Computed values

r2SCAN+rVV10 gives UOI (C2/m) a net moment of 0.00 μB/atom.